protonolysis reaction Si(CH₃)₄(g) + HI(g) → SiI(CH₃)₃(g) + CH₄(g)
functional: r²SCAN-D4//ωB97X-D3(BJ)
H(products) − H(reactants) at 298 K: -100.0 kJ/mol

protonolysis reaction Sn(CH₃O)Cl(g) + CH₃OH(g) → Sn(CH₃O)₂(g) + HCl(g)
functional: PBE0-D3(BJ)//ωB97X-D3(BJ)
H(products) − H(reactants) at 298 K: 72.3 kJ/mol

gas-phase exchange PtH(CH₃)(cod) + AlH₃ = PtH₂(cod) + AlH₂(CH₃), cod: 1,5-cyclooctadiene
functional: r²SCAN-D4//ωB97X-D3(BJ)
remark: not checked against measurements
H(products) − H(reactants) at 298 K: -46.1 kJ/mol

gas-phase abstraction by OH from Ta(N(CH₃)₂)5, giving Ta(CH₃NCH₂)(N(CH₃)₂)4 + H₂O
functional: PBE0-D3(BJ)//ωB97X-D3(BJ)
remark: the same calculation in ωB97M-V missed its lab check on transition metals' reaction enthalpies
H(products) − H(reactants) at 298 K: -128.5 kJ/mol

gas-phase ligand exchange Co(tmeda)Cl2 + SiH3N(CH3)2 → Co(N(CH3)2)(tmeda)Cl + SiH3Cl, tmeda: tetramethylethylenediamine
functional: PW6B95-D3(BJ)//ωB97X-D3(BJ)
remark: not checked against measurements
H(products) − H(reactants) at 298 K: 89.7 kJ/mol

protonolysis reaction Ta(CH₃O)₄(NH₂)(g) + NH₃(g) → Ta(CH₃O)₃(NH₂)₂(g) + CH₃OH(g)
functional: r²SCAN-D4//ωB97X-D3(BJ)
remark: the same calculation in ωB97M-V missed its lab check on transition metals' reaction enthalpies
H(products) − H(reactants) at 298 K: 53.2 kJ/mol

protonolysis reaction BClI₂(g) + HI(g) → BI₃(g) + HCl(g)
functional: CCSD(T)//ωB97X-D3(BJ)
H(products) − H(reactants) at 298 K: 17.3 kJ/mol

protonolysis reaction Mo(NH₂)₃Cl₂(g) + NH₃(g) → Mo(NH₂)₄Cl(g) + HCl(g)
functional: ωB97M-V//ωB97X-D3(BJ)
remark: this method missed its lab check on transition metals' reaction enthalpies
H(products) − H(reactants) at 298 K: 73.7 kJ/mol
molar Gibbs energy change on reaction at 100 °C and a pressure of 1 bar: 68.5 kJ/mol
molar Gibbs energy change on reaction at 200 °C and a pressure of 1 bar: 66.8 kJ/mol
molar Gibbs energy change on reaction at 300 °C and a pressure of 1 bar: 64.8 kJ/mol
molar Gibbs energy change on reaction at 400 °C and a pressure of 1 bar: 62.5 kJ/mol

protonolysis reaction WCl₆(g) + HBr(g) → WBrCl₅(g) + HCl(g)
functional: ωB97M-V//ωB97X-D3(BJ)
remark: this method missed its lab check on transition metals' reaction enthalpies
H(products) − H(reactants) at 298 K: 2.9 kJ/mol
molar Gibbs energy change on reaction at 100 °C and a pressure of 1 bar: -1.9 kJ/mol
molar Gibbs energy change on reaction at 200 °C and a pressure of 1 bar: -3.1 kJ/mol
molar Gibbs energy change on reaction at 300 °C and a pressure of 1 bar: -4.2 kJ/mol
molar Gibbs energy change on reaction at 400 °C and a pressure of 1 bar: -5.3 kJ/mol

gas-phase silylation MoO2(acac)2 + SiHCl3 → MoO2(SiCl3)(acac) + Hacac, Hacac: acetylacetone (enol), acac: acetylacetonate
functional: ωB97M-V//ωB97X-D3(BJ)
remark: not checked against measurements; a species has a lower, rearranged form
H(products) − H(reactants) at 298 K: 80.8 kJ/mol
molar Gibbs energy change on reaction at 100 °C and a pressure of 1 bar: 69.4 kJ/mol
molar Gibbs energy change on reaction at 200 °C and a pressure of 1 bar: 66.9 kJ/mol
molar Gibbs energy change on reaction at 300 °C and a pressure of 1 bar: 64.5 kJ/mol
molar Gibbs energy change on reaction at 400 °C and a pressure of 1 bar: 62.3 kJ/mol

ReF₆ + CH₃CH(CH₃)OH → Re(CH₃CH(CH₃)O)F₅ + HF (protonolysis, gas phase)
functional: r²SCAN-D4//ωB97X-D3(BJ)
remark: the same calculation in ωB97M-V missed its lab check on transition metals' reaction enthalpies; strong spin-orbit coupling is left out
H(products) − H(reactants) at 298 K: -50.8 kJ/mol

gas-phase oxidative-addition pathway from IrH(PF₃)₃ + H₂O to IrH₂(OH)(PF₃)₃
functional: PW6B95-D3(BJ)//ωB97X-D3(BJ)
remark: the same calculation in ωB97M-V missed its lab check on transition metals' reaction enthalpies
H(products) − H(reactants) at 298 K: -6.9 kJ/mol